Computed values

When one H2O inserted into the amorphous InGaZnO₄ network as either an intact molecule or a pair of hydroxyls (at a site beside a void where it rests at charge 0 as two hydroxyls, with O bonded to Zn at 1.92 Å, In at 2.11 Å, Zn at 2.24 Å, and O bonded to Ga at 1.96 Å, Zn at 2.17 Å, Ga at 2.20 Å) is calculated with HSE06 (relaxed in HSE06) (remark: a learned potential made the glass; not checked against measurements, and a related check on crystals missed; one site in one model), the energy difference ΔE (two hydroxyls minus intact molecule) is -0.45 eV.